| crystal | symmetry | case | theory | remark | result |
|---|---|---|---|---|---|
| BiIn4P2Sb | Pmm2 | under uniaxial strain of -1% in the [100] direction | MACE-MPA-0+D3(BJ) (machine-learned potential) | - | strain energy per atom 0.365 meV atom⁻¹; axial stress under uniaxial loading (tensile positive) -0.377 GPa |
| AlAu2GaY | P4/nmm | (001) in-plane biaxial strain of +0.8% | PET-MAD-S 1.6 (machine-learned potential) | - | strain energy per atom 0.803 meV atom⁻¹; avg. in-plane stress (+ = tension) 0.837 GPa |
| Kr | P63/mmc | under uniaxial strain of -1% in the [1-100] direction | r²SCAN+D3(BJ) | - | strain energy per atom 0.071 meV atom⁻¹; axial stress under uniaxial loading (tensile positive) -0.048 GPa |
| Rb2S4Sn2Sr | C2/m | ε_biax = +2% in the (001) plane, all other strains zero | PBEsol | - | strain energy per atom 4.263 meV atom⁻¹; avg. in-plane stress (+ = tension) 1.163 GPa |
| O8Sr3V2 | R-3m | (0001) in-plane biaxial strain of -1.5% | r2SCAN | - | strain energy per atom 3.176 meV atom⁻¹; avg. in-plane stress (+ = tension) -2.203 GPa |
| LiNbO3-type MgO3Ti | - | (0001) in-plane biaxial strain of -2% | rigid-ion Morse (force field) | - | strain energy per atom 10.35 meV atom⁻¹; avg. in-plane stress (+ = tension) -8.228 GPa |
| MgSc2N | P63/mmc | +3% biaxial strain in the (0001) plane, other dimensions held | MACE-MPA-0 (machine-learned potential) | - | strain energy per atom 19.53 meV atom⁻¹; avg. in-plane stress (+ = tension) 5.519 GPa |
| GeI3 | R-3 | (10-10) in-plane biaxial strain of +1.5% | PBEsol+D3 | - | strain energy per atom 1.436 meV atom⁻¹; avg. in-plane stress (+ = tension) 0.381 GPa |
| AgAu3Pd4V4 | C2 | (001) in-plane biaxial strain of +0.5% | r2SCAN | doubtful | strain energy per atom 0.269 meV atom⁻¹; avg. in-plane stress (+ = tension) 0.598 GPa |
| Au3SbSr4 | I4/mmm | ε_biax = +2% in the (001) plane, all other strains zero | PET-OMAD-S (machine-learned potential) | - | strain energy per atom 6.662 meV atom⁻¹; avg. in-plane stress (+ = tension) 1.847 GPa |
| FMg6NSiSn | F-43m | under uniaxial strain of -2.4% in the [111] direction | vdW-DF3-opt1 | - | strain energy per atom 3.258 meV atom⁻¹; axial stress under uniaxial loading (tensile positive) -2.672 GPa |
| Sr4AuZn3 | Pmm2 | -3% biaxial strain in the (001) plane | HSE06 | doubtful | strain energy per atom 7.372 meV atom⁻¹ |